Simulation summary

We ran rev-vdW-DF2 on the band of the rock of CH3 bonded to O (4 modes per cell) at the reacting site after the step O-Hf(OMe)3* → O-HfH(OMe)2* + H2C=O (earlier: Hf(OMe)4 monomer binds at O-H and loses OMe as MeOH) on α-cristobalite SiO₂(101) with a single-silanol density of 4.9 nm⁻² (simulation cell of 1.6 nm²) (remark: such values missed their lab check in r2SCAN+rVV10; the product may have lower forms) and found that its harmonic wavenumber (intensity-weighted mean) is 1139 cm-1.

When a Zn atom (bonded to 4 O; 2.76 Å from the defect) at interstitial H (charge -1; as a hydroxyl; nearest metals Zn at 2.4 Å, Zn at 2.5 Å, Zn at 2.7 Å, Zn at 2.8 Å and In at 2.8 Å) in a-In-Zn-O (cation ratio In:Zn = 1:5) is calculated with HSE06 on r²SCAN geometries (remark: such values missed their lab check; a learned potential made the glass; it may ionize in a larger cell; metals trap two of the electrons, and in HSE06 such forms are almost never as stable as charge +1; includes a lasting rearrangement of the glass), the quadrupole coupling C_Q of ⁶⁷Zn is -26.8 MHz.

When an In atom (bonded to 6 O; 3.82 Å from the defect) at an O vacancy holding two H (charge 0; as two H on metals; the missing O was bonded to 2 In and 2 Zn; nearest metals In at 2.0 Å, Zn at 2.1 Å, Zn at 2.2 Å, In at 2.9 Å and Ga at 3.1 Å) in non-crystalline In–Ga–Zn oxide with [In]:[Ga]:[Zn] = 1:1:4 is calculated with r2SCAN (remark: such values missed their lab check, which had only other elements; a learned potential made the glass), the quadrupole coupling C_Q of ¹¹⁵In is -184 MHz and the field-gradient asymmetry η is 0.88.

We ran HSE06 on r²SCAN geometries on an O atom (neighbours Ga at 1.89 Å (which has 5 O), Zn at 1.95 Å (4 O), Zn at 2.12 Å (4 O), Ga at 2.17 Å (4 O); 2.84 Å from the defect) at an O vacancy with one H 2.4 Å away (charge 0; as H on metal; the missing O was bonded to 1 Ga and 2 Zn; the metals nearest to the vacant site are Zn at 1.6 Å, Ga at 1.8 Å, Ga at 2.7 Å, Zn at 2.9 Å and Zn at 3.4 Å) in non-crystalline In–Ga–Zn oxide with [In]:[Ga]:[Zn] = 1:3:6 (remark: not checked against measurements; a learned potential made the glass; this form is never the stable one in HSE06) and found that its isotropic ¹⁷O hyperfine coupling is -62.7 MHz, its principal ¹⁷O hyperfine value (smallest in size) is -49.5 MHz, its principal ¹⁷O hyperfine value (middle in size) is -50.0 MHz and its principal ¹⁷O hyperfine value (largest in size) is -88.7 MHz.